When rhombohedral TlBiTe2 (thallium bismuth telluride) [R-3m] is calculated with HSE06, intrinsic part, bands filled at 300 K, the spin Hall conductivity in HSE06 is 58 ħ/e S/cm and the spin Hall conductivity in HSE06 with the spin along its own flow is 21 ħ/e S/cm.